Simulation summary

The reaction AlMe3 → C3H8Al* + H* (by C-H scission; AlMe3 = trimethylaluminium) at a full inhibitor layer of acetic acid (bound by AcOH → C2H3O2* + ½ H2; 7.4 per nm²), less one molecule per cell, on clean W(110) (1.48 nm² supercell, gas pressure 10 Pa) was studied in transition-state theory on optB88-vdW//r2SCAN+rVV10 (remark: not checked against measurements; the inhibitors move aside, over an unknown barrier; with estimated vibrations), where its Arrhenius activation energy of the reaction from the adsorbed state (250 °C) equals 0.76 eV, its log10 of the rate constant of the reaction from the adsorbed state in s⁻¹ (250 °C) equals 5.8, its log10 of the reverse rate constant in s⁻¹ (250 °C) equals 6.8 and its log10 of the reaction probability per collision (250 °C) equals -11.9.

The reaction N-H* + SiH3(NiPr2) → N-SiH3* + HNiPr2 (SiH3(NiPr2) = (diisopropylamino)silane) on non-crystalline Si3N4 with 4.3 surface NH2 and 4.3 surface NH per square nanometer (1.16 nm² supercell, gas pressure 10 Pa) was studied in transition-state theory on HSE06-D3(BJ)//r2SCAN+rVV10 (remark: r2SCAN+rVV10 missed its lab check on sticking probabilities; a lower path may exist; its edge-sharing tetrahedra may be unusually reactive; one patch of a glass that a learned potential made; the slab has a lower form), where its Arrhenius activation energy of the reaction from the adsorbed state (250 °C) equals 1.08 eV, its log10 of the rate constant of the reaction from the adsorbed state in s⁻¹ (250 °C) equals 1.0, its log10 of the reverse rate constant in s⁻¹ (250 °C) equals -1.9 and its log10 of the reaction probability per collision (250 °C) equals -10.0.

The reaction O-H* + Hf(NMe2)4 → O-Hf(NMe2)3* + HNMe2 (Hf(NMe2)4 = tetrakis(dimethylamido)hafnium) at a full inhibitor layer of dichlorodimethylsilane (bound by SiMe2Cl2 + H* → SiC2H6Cl* + HCl; 2.8 per nm²), less one molecule per cell, on amorphous SiO2 with 4.1 OH per nm² (1.45 nm² cell, gas at 10 Pa) was studied in transition-state theory on ωB97M-V//r2SCAN+rVV10 (remark: not checked against measurements; from a constrained structure, not a true saddle; one patch of a glass that a learned potential made; the slab has a lower form; with estimated vibrations), where its Arrhenius activation energy of the reaction from the adsorbed state (250 °C) equals 0.08 eV, its log10 of the rate constant of the reaction from the adsorbed state in s⁻¹ (250 °C) equals 9.2, its log10 of the reverse rate constant in s⁻¹ (250 °C) equals 0.6 and its log10 of the reaction probability per collision (250 °C) equals -2.3.

The reaction Ti(NMe2)4 → C8H23N4Ti* + H* (by C-H scission; Ti(NMe2)4 = tetrakis(dimethylamido)titanium) at a full inhibitor layer of aniline (bound by aniline → C6H6N* + ½ H2; 1.9 per nm²), less one molecule per cell, on clean Ru(0001) (1.57 nm² supercell, gas pressure 10 Pa) was studied in transition-state theory on r2SCAN+rVV10 (remark: not checked against measurements; with estimated vibrations), where its Arrhenius activation energy of the reaction from the adsorbed state (250 °C) equals 0.44 eV, its log10 of the prefactor of the reaction from the adsorbed state in s⁻¹ (250 °C) equals 13.1, its log10 of the rate constant of the reaction from the adsorbed state in s⁻¹ (250 °C) equals 8.8, its log10 of the reverse rate constant in s⁻¹ (250 °C) equals 3.1 and its log10 of the reaction probability per collision (250 °C) equals 0.0.